Simulation summary

Pt₃PdSiGe₃ in Pm, No. 6, under biaxial strain of -0.5% in the (001) plane | r2SCAN | lattice constant a 5.708 angstrom | b 3.640 angstrom | c lattice constant 6.150 angstrom | mass density 12.18 g/cc | mean nearest-neighbour (NN) spacing 2.463 angstrom | minimum first-shell distance around Ge 2.473 angstrom
Sn₂GeZnO₄, two-dimensional (2D) nanosheet | PBEsol | lattice constant a 4.110 angstrom | b 6.854 angstrom | mean nearest-neighbour (NN) spacing 2.007 angstrom | z_max − z_min of the atomic positions 2.368 angstrom
laitakarite (Bi₄Se₃) | PBE+D3(BJ) | lattice constant a 4.276 angstrom | c lattice constant 39.52 angstrom | mass density 8.540 g/cc | mean nearest-neighbour (NN) spacing 2.960 angstrom | minimum first-shell distance around Bi 2.899 angstrom | longest Bi bond length in the first coordination shell 3.416 angstrom; vs experiment: a = 4.27, c = 39.9 Å (single crystal)
SnScSe₂I in I4̄m2, No. 119 | PBEsol | lattice constant a 4.409 angstrom | c lattice constant 16.68 angstrom | mass density 4.593 g/cc | mean nearest-neighbour (NN) spacing 2.735 angstrom
8H-carborundum | PBEsol | lattice constant a 3.079 angstrom | c lattice constant 20.14 angstrom | mass density 3.221 g/cc | mean nearest-neighbour (NN) spacing 1.886 angstrom; vs experiment: a = 3.079, c = 20.147 Å (8H); SiC (phase not stated): density 3.2 g/cm³ (fiber)
V₂Nb₄Ge₅ in Ibam, No. 72 | PBE | lattice constant a 8.017 angstrom | b 16.96 angstrom | c lattice constant 5.139 angstrom
LiHNb₂O₆ in R3, No. 146 | PBEsol | lattice constant a 4.847 angstrom | c lattice constant 14.16 angstrom | mass density 5.009 g/cc | mean nearest-neighbour (NN) spacing 1.739 angstrom | minimum first-shell distance around Nb 1.861 angstrom | longest Nb bond length in the first coordination shell 2.056 angstrom
W₂Nb₅TiC₄ in Pm, No. 6, uniaxially strained by +0.8% along [001] | PBEsol | lattice constant a 4.836 angstrom | b 3.049 angstrom | c lattice constant 10.77 angstrom | mass density 9.709 g/cc | mean nearest-neighbour (NN) spacing 2.136 angstrom | minimum first-shell distance around Nb 2.152 angstrom